DFT results

When the reaction [C4H12NSi]* + Zr(NMe2)4 → NMe2* + [C4H12NSi]Zr(NMe2)3* (Zr(NMe2)4 = tetrakis(dimethylamido)zirconium) at a full inhibitor layer of bis(dimethylamino)dimethylsilane (bound by SiMe2(NMe2)2 → SiC4H12N* + C2H6N*; 1.1 per nm²) on clean (100)-oriented TiN surface (surface cell area 1.78 nm², p = 10 Pa) is calculated with transition-state theory on rev-vdW-DF2//r2SCAN+rVV10 (remark: not checked against measurements; a higher saddle may lie on the way; from a constrained structure, not a true saddle; with estimated vibrations), the Arrhenius activation energy of the reaction from the adsorbed state (250 °C) is 2.87 eV, the log10 of the rate constant of the reaction from the adsorbed state in s⁻¹ (250 °C) is -20.2 and the log10 of the forward rate per site in s⁻¹, ignoring the reverse reaction (250 °C) is -29.5.

We ran transition-state theory on rev-vdW-DF2//r2SCAN+rVV10 on the reaction [C11H19O2]* + Mo(CO)6 → [C11H19O2]Mo(CO)5* + CO at a full inhibitor layer of 2,2,6,6-tetramethyl-3,5-heptanedione (enol) (bound by Hthd + NH2* → C11H19O2* + NH3; 1.7 per nm²) on a-Si₃N₄ with 4.3 NH₂/nm² and 4.3 NH/nm² (surface cell area 1.16 nm², p = 10 Pa) (remark: not checked against measurements; its edge-sharing tetrahedra may be unusually reactive; one patch of a glass that a learned potential made; the slab has a lower form; with estimated vibrations) and found that its Arrhenius activation energy of the reaction from the adsorbed state (250 °C) is 1.99 eV, its log10 of the rate constant of the reaction from the adsorbed state in s⁻¹ (250 °C) is -7.0, its log10 of the reverse rate constant in s⁻¹ (250 °C) is 8.8 and its log10 of the reaction probability per collision (250 °C) is -21.1.

We ran transition-state theory on optB88-vdW//r2SCAN+rVV10 on the reaction [C4H10O3P]H* + HfCp2Me2 → [C4H10O3P]Hf(C5H5)2Me* + CH4 (HfCp2Me2 = bis(cyclopentadienyl)dimethylhafnium) at a full inhibitor layer of butylphosphonic acid (bound by BuPO3H2 → PC4H10O3* + ½ H2; 5.4 per nm²) on bare tungsten(110) (surface cell area 1.48 nm², p = 10 Pa) (remark: not checked against measurements; from a constrained structure, not a true saddle; with estimated vibrations) and found that its Arrhenius activation energy of the reaction from the adsorbed state (250 °C) is 4.81 eV, its log10 of the rate constant of the reaction from the adsorbed state in s⁻¹ (250 °C) is -36.3 and its log10 of the reaction probability per collision (250 °C) is -47.7.

When the reaction RuO4 → RuO4* (with its Ru=O added across a bond of the surface's Si, which opens) on amorphous SiO2 with 4.1 F per nm² (1.45 nm² cell, gas at 10 Pa) is calculated with transition-state theory on rev-vdW-DF2//r2SCAN+rVV10 (remark: this method missed its lab check on sticking probabilities; a higher saddle may lie on the way; an unconfirmed saddle; one patch of a glass that a learned potential made; the slab has a lower form; with estimated vibrations), the Arrhenius activation energy of the reaction from the adsorbed state (250 °C) is 0.99 eV, the log10 of the rate constant of the reaction from the adsorbed state in s⁻¹ (250 °C) is 1.6 and the log10 of the forward rate per site in s⁻¹, ignoring the reverse reaction (250 °C) is -6.5.

We ran transition-state theory on HSE06-D3(BJ)//r2SCAN+rVV10 on the reaction O-H* + Ta(NMe2)5 → O-Ta(NMe2)4* + HNMe2 (Ta(NMe2)5 = pentakis(dimethylamido)tantalum) on Cu2O(100) with 5.6 bridging OH per nm² (a model of copper's native oxide) (1.43 nm² cell, gas at 10 Pa) (remark: r2SCAN+rVV10 missed its lab check on sticking probabilities) and found that its Arrhenius activation energy of the reaction from the adsorbed state (250 °C) is 0.29 eV, its log10 of the rate constant of the reaction from the adsorbed state in s⁻¹ (250 °C) is 8.3, its log10 of the reverse rate constant in s⁻¹ (250 °C) is 3.7 and its log10 of the reaction probability per collision (250 °C) is 0.0.

We ran transition-state theory on optB88-vdW//r2SCAN+rVV10 on the reaction O-H* + HfCl4 → O-HfCl3* + HCl at a full inhibitor layer of bis(dimethylamino)dimethylsilane (bound by SiMe2(NMe2)2 + H* → SiC4H12N* + C2H7N; 1.7 per nm²), less one molecule per cell, on amorphous HfO₂ surface with an OH density of 6.7 nm⁻² (surface cell area 1.19 nm², p = 10 Pa) (remark: not checked against measurements; from a constrained structure, not a true saddle; one patch of a glass that a learned potential made; the true top may be higher; with estimated vibrations) and found that its Arrhenius activation energy of the reaction from the adsorbed state (250 °C) is 0.76 eV, its log10 of the rate constant of the reaction from the adsorbed state in s⁻¹ (250 °C) is 5.8 and its log10 of the reaction probability per collision (250 °C) is 0.0.

We ran transition-state theory on r2SCAN+rVV10 on the reaction RuO4 → RuO3* + O* at a full inhibitor layer of ethanethiol (bound by EtSH → C2H5S* + ½ H2; 6.3 per nm²), less one molecule per cell, on bare ruthenium(0001) (surface cell area 1.57 nm², p = 10 Pa) (remark: not checked against measurements; an unconfirmed saddle; the inhibitors move aside, over an unknown barrier; with estimated vibrations) and found that its Arrhenius activation energy of the reaction from the adsorbed state (250 °C) is 0.42 eV, its log10 of the prefactor of the reaction from the adsorbed state in s⁻¹ (250 °C) is 13.2, its log10 of the rate constant of the reaction from the adsorbed state in s⁻¹ (250 °C) is 9.2, its log10 of the reverse rate constant in s⁻¹ (250 °C) is 1.3 and its log10 of the reaction probability per collision (250 °C) is 0.0.

We ran transition-state theory on ωB97M-V//r2SCAN+rVV10 on the reaction O-H* + MoO2Cl2 → O-MoO2Cl* + HCl at a full inhibitor layer of dichlorodimethylsilane (bound by SiMe2Cl2 + H* → SiC2H6Cl* + HCl; 3.6 per nm²), less one molecule per cell, on amorphous Al₂O₃ surface with an OH density of 7.2 nm⁻² (surface cell area 1.11 nm², p = 10 Pa) (remark: not checked against measurements; one patch of a glass that a learned potential made; the slab has a lower form; with estimated vibrations) and found that its Arrhenius activation energy of the reaction from the adsorbed state (400 °C) is 1.25 eV, its log10 of the rate constant of the reaction from the adsorbed state in s⁻¹ (400 °C) is 2.0, its log10 of the reverse rate constant in s⁻¹ (400 °C) is 10.5 and its log10 of the reaction probability per collision (400 °C) is -10.3.

We ran transition-state theory on optB88-vdW//r2SCAN+rVV10 on the reaction HBpin → B(pin)* + H* (HBpin = pinacolborane) on bare copper(111) (surface cell area 0.88 nm², p = 10 Pa) (remark: r2SCAN+rVV10 missed its lab check on sticking probabilities) and found that its Arrhenius activation energy of the reaction from the adsorbed state (250 °C) is 0.54 eV, its log10 of the rate constant of the reaction from the adsorbed state in s⁻¹ (250 °C) is 7.9, its log10 of the reverse rate constant in s⁻¹ (250 °C) is 9.2 and its log10 of the reaction probability per collision (250 °C) is -3.6.

When the reaction Ru(tmm)(CO)3 → C7H5O3Ru* + H* (by C-H scission; Ru(tmm)(CO)3 = tricarbonyl(trimethylenemethane)ruthenium) at a full inhibitor layer of butanal (bound by butanal → C4H7O* + ½ H2; 5.9 per nm²) on bare Mo(110) (1.54 nm² cell, gas at 10 Pa) is calculated with transition-state theory on rev-vdW-DF2//r2SCAN+rVV10 (remark: not checked against measurements; a higher saddle may lie on the way; an unconfirmed saddle; the inhibitors move aside, over an unknown barrier; with estimated vibrations), the Arrhenius activation energy of the reaction from the adsorbed state (250 °C) is 3.20 eV, the log10 of the rate constant of the reaction from the adsorbed state in s⁻¹ (250 °C) is -20.1, the log10 of the reverse rate constant in s⁻¹ (250 °C) is 4.9 and the log10 of the reaction probability per collision (250 °C) is -35.2.